crystal; space group; system; functional; theoretical largest energy gap near the Fermi level [eV]; theoretical HOMO-LUMO gap [eV]
Ag3TaSSe3; R3m; Au substituting for Ag, 1 in 12; PBEsol; 1.337; 1.337